At the rev-vdW-DF2 level, the elementary step *Zn(acac) → *Zn + *acac over Rh(111) (acac: acetylacetonate) (remark: this method puts whole depositions too far uphill) shows a reaction energy (each species adsorbed separately) of 0.03 eV.